Simulation summary

Ge$_5$Ni$_4$V$_2$ (space group Ibam), +2% uniaxial strain along [100], other dimensions held
functional: DFT (PBEsol)
DOS within ~0.4 eV of E$_F$: 0.714 states/eV per atom
strain-induced change in total energy: 4.119 meV per atom
tension-positive uniaxial stress: 4.785 GPa